First-principles data

GGA-PBEsol gives alpha-cristobalite GeO2 (P41212) (+1% uniaxial strain along [110], other dimensions held) a mean distance to the nearest neighbour of 1.753 Å, a shortest distance from Ge to its first shell of neighbours of 1.753 Å and a longest distance from Ge to its first shell of neighbours of 1.756 Å.
GGA-PBEsol gives monoclinic HfSiO4 (No. 3) (+1.5% shear deformation between [001] and [010]) a mean distance to the nearest neighbour of 1.709 Å, a shortest distance from O to its first shell of neighbours of 1.617 Å and a longest distance from O to its first shell of neighbours of 1.932 Å.
rev-vdW-DF2 predicts that CdGeSb2Te5 (P3m1) (-2.25% biaxial strain in the (0001) plane, other dimensions held) has a mean distance to the nearest neighbour of 2.982 Å, a shortest distance from Cd to its first shell of neighbours of 2.987 Å and a longest distance from Cd to its first shell of neighbours of 3.004 Å.
GGA-PBE predicts that trigonal LaLuO3 (No. 156) (under uniaxial strain of -0.8% in the [0001] direction) (remark: doubtful) has a mean distance to the nearest neighbour of 2.277 Å and a shortest distance from O to its first shell of neighbours of 2.136 Å.
r²SCAN predicts that orthorhombic RuWO5 (No. 38) ((010)-plane biaxial strain: +2.25%, cell clamped out of plane) has a mean distance to the nearest neighbour of 1.905 Å, a shortest distance from Ru to its first shell of neighbours of 1.912 Å and a longest distance from Ru to its first shell of neighbours of 2.130 Å.
r²SCAN gives Ti2CSn MAX phase (P63/mmc) (+2.25% shear strain between [11-20] and [1-100]) a mean distance to the nearest neighbour of 2.333 Å, a shortest distance from Ti to its first shell of neighbours of 2.128 Å and a longest distance from Ti to its first shell of neighbours of 2.157 Å.
GGA-PBE gives a two-dimensional structure of ordered CoCl1.5Br1.5 a mean distance to the nearest neighbour of 2.315 Å, a height between the outermost atoms of 2.617 Å, a lattice constant a of 6.016 Å and a mean distance from the Co site to its 6 nearest neighbours of 2.330 Å.
DFT-LDA predicts that a two-dimensional structure of IrAsI (biaxial strain ε∥ = +3%) has a mean distance to the nearest neighbour of 2.550 Å, a height between the outermost atoms of 2.642 Å, a shortest distance from As to its first shell of neighbours of 2.439 Å and a longest distance from As to its first shell of neighbours of 2.439 Å.